LAK on r²SCAN geometries predicts that an O atom (bonded to 4 In; 3.55 Å from the defect) at interstitial H (charge +1; as a hydroxyl; nearest metals In at 2.6 Å, In at 2.7 Å, In at 2.7 Å, In at 2.8 Å and In at 2.8 Å) in amorphous In-Zn oxide (In:Zn = 5:1) (remark: such values missed their lab check; a learned potential made the glass) has a ¹⁷O NMR quadrupolar coupling parameter C_Q of 1.32 MHz. LAK on r²SCAN geometries gives an O atom (bonded to 2 Ga and 1 Zn; 2.72 Å from the defect) at an O vacancy holding one H (charge -1; as H on metal; the missing O was bonded to 2 Ga and 2 Zn; nearest metals Ga at 1.1 Å, Ga at 1.7 Å, Zn at 2.3 Å, Zn at 2.4 Å and Zn at 3.5 Å) in gallium zinc oxide (amorphous, 1 Ga per 1 Zn) (remark: such values missed their lab check; a learned potential made the glass; metals trap two of the electrons) a ¹⁷O NMR quadrupolar coupling parameter C_Q of 5.41 MHz. r²SCAN predicts that an O atom (bonded to 1 In and 2 Ga; to 1 In and 3 Ga without the defect; 2.04 Å from the defect) at interstitial H (charge -1; as a hydroxyl; nearest metals Ga at 2.4 Å, Ga at 2.6 Å, Ga at 2.7 Å, Ga at 2.7 Å and Ga at 2.8 Å) in indium gallium oxide (amorphous, 1 In per 5 Ga) (remark: such values missed their lab check; a learned potential made the glass; metals trap two of the electrons, and in HSE06 such forms are almost never as stable as charge +1) has a ¹⁷O NMR quadrupolar coupling parameter C_Q of 3.90 MHz and a quadrupole asymmetry parameter η of 0.35. LAK on r²SCAN geometries gives an O atom (bonded to 2 In, 1 Ga and 1 Zn; 2.55 Å from the defect) at an O vacancy with one H 2.9 Å away (charge -1; as H on metal; the missing O was bonded to 2 In, 1 Ga and 1 Zn; the metals nearest to the vacant site are Ga at 1.4 Å, In at 2.0 Å, In at 2.2 Å, Zn at 2.4 Å and Ga at 3.2 Å) in amorphous multicomponent oxide with In, Ga and Zn cations in a mole ratio of 3:1:1 (remark: such values missed their lab check; a learned potential made the glass; the structure isn't a minimum in HSE06; it may ionize in a larger cell; metals trap two of the electrons, and in HSE06 such forms are almost never as stable as charge +1) a ¹⁷O NMR quadrupolar coupling parameter C_Q of 2.28 MHz. HSE06 on r²SCAN geometries gives an O atom (bonded to 1 In and 3 Zn at 2.02 to 2.09 Å) in indium zinc oxide (amorphous, 1 In per 5 Zn) (defect-free, melt-quenched sample 5) (remark: such values missed their lab check; a learned potential made the glass) a ¹⁷O NMR quadrupolar coupling parameter C_Q of -3.16 MHz. LAK on r²SCAN geometries gives an O atom (bonded to 4 Zn; 3.51 Å from the defect) at an O vacancy (charge +2; the missing O was bonded to 4 Zn; nearest metals Zn at 2.1 Å, Zn at 2.4 Å, Zn at 2.5 Å, Zn at 2.5 Å and Zn at 3.0 Å) in gallium zinc oxide (amorphous, 1 Ga per 5 Zn) (remark: such values missed their lab check; a learned potential made the glass) a ¹⁷O NMR quadrupolar coupling parameter C_Q of -1.19 MHz. HSE06 on r²SCAN geometries gives an O atom (bonded to 1 In and 2 Ga; 3.91 Å from the defect) at interstitial H (charge -1; as a hydroxyl; nearest metals Ga at 2.5 Å, Ga at 2.6 Å, In at 2.6 Å, Ga at 2.8 Å and In at 2.8 Å) in amorphous In-Ga oxide (In:Ga = 1:2) (remark: such values missed their lab check; a learned potential made the glass; metals trap two of the electrons, and in HSE06 such forms are almost never as stable as charge +1; includes a lasting rearrangement of the glass) a ¹⁷O NMR quadrupolar coupling parameter C_Q of 4.85 MHz. HSE06 on r²SCAN geometries gives an O atom (bonded to 2 Ga and 1 Zn; 2.77 Å from the defect) at an O vacancy holding one H (charge +1; as H on metal; the missing O was bonded to 2 Ga and 1 Zn; nearest metals Zn at 1.7 Å, Ga at 1.8 Å, Ga at 3.1 Å, Ga at 3.3 Å and Ga at 3.3 Å) in gallium zinc oxide (amorphous, 2 Ga per 1 Zn) (remark: such values missed their lab check; a learned potential made the glass) a ¹⁷O NMR quadrupolar coupling parameter C_Q of 6.05 MHz. HSE06 on r²SCAN geometries predicts that an O atom (bonded to 3 In; 3.06 Å from the defect) at an O vacancy holding one H (charge +1; as H on metal; the missing O was bonded to 4 In; nearest metals In at 2.3 Å, In at 2.4 Å, In at 2.5 Å, In at 2.6 Å and In at 3.5 Å) in amorphous In2O3 (remark: such values missed their lab check; a learned potential made the glass) has a ¹⁷O NMR quadrupolar coupling parameter C_Q of 5.15 MHz. HSE06 on r²SCAN geometries predicts that an O atom (bonded to 2 In and 2 Zn; 2.83 Å from the defect) at an O vacancy holding one H (charge -1; as H on metal; the missing O was bonded to 1 Ga and 2 Zn; nearest metals Zn at 1.6 Å, Ga at 1.7 Å, Zn at 2.1 Å, Zn at 3.2 Å and Ga at 3.3 Å) in amorphous multicomponent oxide with In, Ga and Zn cations in a mole ratio of 1:1:2 (remark: such values missed their lab check; a learned potential made the glass; it may ionize in a larger cell; metals trap two of the electrons, and in HSE06 such forms are almost never as stable as charge +1) has a ¹⁷O NMR quadrupolar coupling parameter C_Q of -3.65 MHz. r²SCAN predicts that an O atom (bonded to 2 In and 1 Zn at 2.04 to 2.15 Å) in amorphous In-Ga-Zn oxide (In:Ga:Zn = 1:2:1) (defect-free, quenched sample 5) (remark: such values missed their lab check; a learned potential made the glass) has a ¹⁷O NMR quadrupolar coupling parameter C_Q of -2.76 MHz and a quadrupole asymmetry parameter η of 0.83. HSE06 on r²SCAN geometries predicts that an O atom (bonded to 1 In, 1 Ga and 1 Zn; 2.68 Å from the defect) at interstitial H (charge +1; as a hydroxyl; nearest metals Ga at 2.2 Å, Zn at 2.4 Å, Zn at 2.4 Å, Zn at 2.5 Å and In at 2.7 Å) in a-InGaZnO<sub>4</sub> obtained at a quenching rate of 3 K ps⁻¹ (remark: such values missed their lab check; a learned potential made the glass) has a ¹⁷O NMR quadrupolar coupling parameter C_Q of 4.97 MHz. r²SCAN predicts that an O atom (bonded to 3 Ga; 3.64 Å from the defect) at an O vacancy holding two H (charge +2; as one H on metal and a hydroxyl; the missing O was bonded to 3 Ga; nearest metals Ga at 1.6 Å, Ga at 2.6 Å, Ga at 3.0 Å, Ga at 3.3 Å and Ga at 3.3 Å) in gallium zinc oxide (amorphous, 5 Ga per 1 Zn) (remark: such values missed their lab check; a learned potential made the glass) has a ¹⁷O NMR quadrupolar coupling parameter C_Q of 5.68 MHz and a quadrupole asymmetry parameter η of 0.12. r²SCAN gives an O atom (bonded to 1 In and 2 Ga; to 1 In and 3 Ga without the defect; 2.60 Å from the defect) at an O vacancy holding one H (charge -1; as H on metal; the missing O was bonded to 1 In, 2 Ga and 1 Zn; nearest metals Zn at 1.6 Å, Ga at 2.0 Å, Ga at 2.1 Å, In at 2.5 Å and Ga at 2.9 Å) in amorphous In-Ga-Zn oxide (In:Ga:Zn = 2:3:1) (remark: such values missed their lab check; a learned potential made the glass; it may ionize in a larger cell; metals trap two of the electrons, and in HSE06 such forms are almost never as stable as charge +1) a ¹⁷O NMR quadrupolar coupling parameter C_Q of -4.86 MHz and a quadrupole asymmetry parameter η of 0.85. r²SCAN predicts that an O atom (bonded to 3 In and 1 Zn at 2.06 to 2.40 Å) in indium zinc oxide (amorphous, 2 In per 1 Zn) (defect-free, melt-quenched sample 4) (remark: such values missed their lab check; a learned potential made the glass) has a ¹⁷O NMR quadrupolar coupling parameter C_Q of 2.90 MHz and a quadrupole asymmetry parameter η of 0.52. r²SCAN gives an O atom (bonded to 3 In and 1 Ga at 1.85 to 2.51 Å) in indium gallium oxide (amorphous, 1 In per 1 Ga) (defect-free, melt-quenched sample 6) (remark: such values missed their lab check; a learned potential made the glass) a ¹⁷O NMR quadrupolar coupling parameter C_Q of -3.84 MHz and a quadrupole asymmetry parameter η of 0.50. r²SCAN predicts that an O atom (bonded to 1 In, 2 Ga and 1 Zn; 3.51 Å from the defect) at interstitial H (charge -1; as H on metal; nearest metals In at 1.8 Å, Ga at 2.5 Å, Zn at 2.7 Å, In at 3.0 Å and Ga at 3.1 Å) in amorphous multicomponent oxide with In, Ga and Zn cations in a mole ratio of 3:2:1 (remark: such values missed their lab check; a learned potential made the glass; usually not the lowest form at this charge) has a ¹⁷O NMR quadrupolar coupling parameter C_Q of -2.69 MHz and a quadrupole asymmetry parameter η of 0.74. r²SCAN predicts that an O atom (bonded to 1 In, 1 Ga and 1 Zn at 1.84 to 2.12 Å) in amorphous In-Ga-Zn oxide (In:Ga:Zn = 2:1:3) (defect-free, quenched sample 7) (remark: such values missed their lab check; a learned potential made the glass) has a ¹⁷O NMR quadrupolar coupling parameter C_Q of 4.85 MHz and a quadrupole asymmetry parameter η of 0.63. LAK on r²SCAN geometries predicts that an O atom (bonded to 1 Ga and 2 Zn; 3.68 Å from the defect) at an O vacancy (charge 0; the missing O was bonded to 1 Ga and 3 Zn; nearest metals Zn at 1.4 Å, Ga at 1.7 Å, Zn at 2.5 Å, Zn at 2.7 Å and Zn at 2.8 Å) in amorphous Ga-Zn oxide (Ga:Zn = 1:2) (remark: such values missed their lab check; a learned potential made the glass) has a ¹⁷O NMR quadrupolar coupling parameter C_Q of 4.39 MHz. r²SCAN predicts that an O atom (bonded to 2 In and 1 Zn; 2.73 Å from the defect) at an O vacancy holding one H (charge +1; as H on metal; the missing O was bonded to 2 Ga and 1 Zn; nearest metals Ga at 1.8 Å, Zn at 1.9 Å, Ga at 2.8 Å, Ga at 3.2 Å and In at 3.5 Å) in amorphous multicomponent oxide with In, Ga and Zn cations in a mole ratio of 10:1:1 (remark: such values missed their lab check; a learned potential made the glass) has a ¹⁷O NMR quadrupolar coupling parameter C_Q of 3.01 MHz and a quadrupole asymmetry parameter η of 0.39. HSE06 on r²SCAN geometries gives an O atom (bonded to 3 In; to 4 In without the defect; 2.93 Å from the defect) at an O vacancy with one H 3.2 Å away (charge -1; as H on metal; the missing O was bonded to 2 In, 1 Ga and 1 Zn; the metals nearest to the vacant site are Ga at 1.5 Å, In at 1.9 Å, In at 2.1 Å, Ga at 3.7 Å and In at 3.8 Å) in amorphous In-Ga-Zn oxide (In:Ga:Zn = 4:1:1) (remark: such values missed their lab check; a learned potential made the glass; it may ionize in a larger cell; metals trap two of the electrons, and in HSE06 such forms are almost never as stable as charge +1; includes a lasting rearrangement of the glass) a ¹⁷O NMR quadrupolar coupling parameter C_Q of 2.91 MHz. LAK on r²SCAN geometries gives an O atom (bonded to 1 In, 1 Ga and 2 Zn; 2.81 Å from the defect) at an O vacancy with one H 2.5 Å away (charge -1; as H on metal; the missing O was bonded to 2 In, 1 Ga and 1 Zn; the metals nearest to the vacant site are In at 1.8 Å, In at 1.9 Å, In at 2.7 Å, In at 3.3 Å and Ga at 3.6 Å) in amorphous multicomponent oxide with In, Ga and Zn cations in a mole ratio of 5:1:3 (remark: such values missed their lab check; a learned potential made the glass; it may ionize in a larger cell; metals trap two of the electrons, and in HSE06 such forms are almost never as stable as charge +1; the sign means little, as η is near 1) a ¹⁷O NMR quadrupolar coupling parameter C_Q of -2.12 MHz. LAK on r²SCAN geometries predicts that an O atom (bonded to 2 In and 1 Ga; 3.96 Å from the defect) at interstitial H (charge +1; as a hydroxyl; nearest metals Zn at 2.3 Å, Zn at 2.5 Å, Zn at 2.8 Å, Ga at 3.1 Å and Zn at 3.1 Å) in amorphous multicomponent oxide with In, Ga and Zn cations in a mole ratio of 3:1:2 (remark: such values missed their lab check; a learned potential made the glass) has a ¹⁷O NMR quadrupolar coupling parameter C_Q of 4.43 MHz. r²SCAN gives an O atom (bonded to 2 In and 2 Zn at 1.92 to 2.21 Å) in amorphous multicomponent oxide with In, Ga and Zn cations in a mole ratio of 2:1:2 (defect-free, melt-quenched sample 7) (remark: such values missed their lab check; a learned potential made the glass) a ¹⁷O NMR quadrupolar coupling parameter C_Q of -3.04 MHz and a quadrupole asymmetry parameter η of 0.62.